{"formula": "Hf3TiC2N2", "sg": "P4/mmm, #123", "case": "neutral carbon vacancy (next to 6 Hf), calculated in a cell of 32 atoms", "xc": "r²SCAN", "mean outward shift of the defect site's first shell of neighbours [Å]": 0.060, "largest shift of a host atom [Å]": 0.061}
{"formula": "AuSnSb", "sg": "F-43m, #216", "case": "neutral native gold interstitial, 24-site supercell, all Δμ = 0 relative to the elemental phases", "xc": "r²SCAN", "formation energy [eV]": 0.85}
{"formula": "Ta2WCo9", "case": "(0001) film, about 12 Å thick ({111} on the underlying cubic axes), with Ir for the outermost Co", "xc": "OFR2", "density of states within about 0.2 eV of the Fermi level [states/eV per atom]": 0.807}
{"formula": "Ti2Pd2InSb", "sg": "Fdd2, #43", "case": "neutral palladium antisite on the indium site, calculated in a cell of 24 atoms", "xc": "GGA-PBEsol", "remark": "doubtful", "net spin moment of the cell [μB]": 0.318, "largest spin moment on one atom [μB]": 0.066}
{"formula": "YZr5N6", "sg": "C2/m, #12", "case": "(010) facet, film thickness 4.9 Å", "xc": "r2SCAN+SOC", "work function [eV]": 2.95}
{"formula": "Hg3Zn3S4Se2", "sg": "Pmm2, #25", "xc": "HSE", "calculated widest gap near the Fermi level [eV]": 0.949, "calculated gap between filled and empty levels [eV]": 0.949}
{"formula": "Ru3Co5Si8", "sg": "R3", "case": "neutral Ru-on-Co antisite (next to 7 Si), 32-atom cell, from the pure elements", "xc": "r2SCAN+rVV10", "remark": "doubtful: it includes the strain energy of another functional's geometry", "formation energy [eV]": -0.41}
{"formula": "TiAlN2", "sg": "I-42d", "case": "neutral Al vacancy, 32-atom cell, from the pure elements", "xc": "PET-MAD-S 1.6 (machine-learned potential)", "formation energy [eV]": 1.47}